{"compound": "rubidium indium selenide (RbInSe₂)", "space_group": "C2/c, no. 15", "method": "r²SCAN+rVV10", "avg. Bader charge (Rb) [e]": 0.82, "avg. Bader charge (In) [e]": 1.13, "avg. Bader charge (Se) [e]": -0.98}
{"compound": "CuGaCr4Se8", "space_group": "F-43m", "method": "r2SCAN", "avg. Bader charge (Cu) [e]": 0.48, "avg. Bader charge (Ga) [e]": 1.10, "avg. Bader charge (Cr) [e]": 1.26, "avg. Bader charge (Se) [e]": -0.83}
{"compound": "Mn₂Cr(PO₄)₃", "space_group": "C2/c, no. 15", "method": "r²SCAN+U", "avg. Bader charge (Mn) [e]": 1.96, "avg. Bader charge (Cr) [e]": 2.00, "avg. Bader charge (P) [e]": 3.90, "avg. Bader charge (O) [e]": -1.47}
{"compound": "ZnHf(SO₄)₃", "space_group": "R3c, no. 161", "method": "r2SCAN", "avg. Bader charge (Zn) [e]": 1.56, "avg. Bader charge (Hf) [e]": 2.86, "avg. Bader charge (S) [e]": 4.15, "avg. Bader charge (O) [e]": -1.41}
{"compound": "PbB5O7F3", "space_group": "Cmc21", "method": "r2SCAN", "avg. Bader charge (Pb) [e]": 1.63, "avg. Bader charge (B) [e]": 2.45, "avg. Bader charge (O) [e]": -1.62, "avg. Bader charge (F) [e]": -0.86}
{"compound": "Ba2MgGa2", "space_group": "C2/m", "method": "r2SCAN", "avg. Bader charge (Ba) [e]": 1.06, "avg. Bader charge (Mg) [e]": 1.10, "avg. Bader charge (Ga) [e]": -1.61}
{"compound": "intermetallic Sc₃RhIn₂", "space_group": "Cmmm, no. 65", "method": "r2SCAN", "avg. Bader charge (Sc) [e]": 1.45, "avg. Bader charge (Rh) [e]": -2.07, "avg. Bader charge (In) [e]": -1.14}
{"compound": "uranium plutonium nitride (U₂PuN₃)", "space_group": "Immm, no. 71", "method": "r2SCAN", "avg. Bader charge (U) [e]": 1.84, "avg. Bader charge (Pu) [e]": 1.52, "avg. Bader charge (N) [e]": -1.73}